Compound	Space group	Case	Theory	Remark	Result
Sr$_2$MnSb$_2$ (101)	No. 62	outermost layer 2 Sr, subsurface 2 Mn, 2 Sr, Sb, 2 Sb, 2 Sr, 2 Sb, Sr$_2$Sb$_2$, SrSb$_2$ and MnSb$_3$	r²SCAN+rVV10	-	sphere-integrated magnetic moment of the topmost manganese atoms 4.19 Bohr magnetons
Ba$_2$ZrS$_4$	No. 139	S$_{i}$ diffusion, path: the easiest	HSE06 on a learned potential's paths	-	diffusion energy barrier 0.56 eV
Yb$_3$Cu$_4$Ge$_4$ (121)	No. 71	outermost layer Cu, subsurface Ge	DFT-r2SCAN	-	E$_{vac}$ − E$_F$ 3.87 eV
δ-titanium nitride	-	dilute Zn solute	DFT-r2SCAN	it replaces Ti; with a chemical potential of -2.86 eV for the replaced atom	heat of solution ΔH$_{sol}$ from the pure element 1.08 eV
NaNO	P21/c	Cl on O's site, site 4e at 0.03 0.15 0.86	r²SCAN with HSE06 band edges	-	ZPL energy for hole capture by the -1 charge state 2.81 eV; Franck–Condon relaxation energy on hole trapping by the -1 charge state 1.32 eV; average phonon energy for hole capture in charge state -1 63 meV; lower-bound Huang-Rhys factor for capture of a hole by the defect with charge -1 20.9; classical hole capture barrier from the configuration coordinate diagram (initial charge -1) 0.42 eV; peak emission energy E$_{em}$ for hole capture at charge -1 (if radiative) 1.49 eV
Ba$_2$SrSeO$_6$	No. 225	vacancy on the oxygen sublattice (V$_{O}$)	DD-RSH-CAM	further charges may be stable	transition level ε(2+/+) measured from the VBM 3.55 eV; transition level ε(2+/+) measured down from the CBM 2.69 eV; transition level ε(+/0) measured from the VBM 3.61 eV; transition level ε(+/0) measured down from the CBM 2.64 eV
Mg$_3$ZnS$_4$	No. 215	zinc-site thulium (Tm$_{Zn}$), in the growth that favours it most	r²SCAN with HSE06 band edges	further charges may be stable	defect formation energy at mid-gap 0.52 eV
4H-silicon carbide	-	sodium interstitial (Na$_{i}$), in the growth that favours it most	r²SCAN with HSE06 band edges	-	defect formation energy at the valence band maximum (q = +1) 3.88 eV; defect formation energy at the valence band maximum (q = 0) 6.97 eV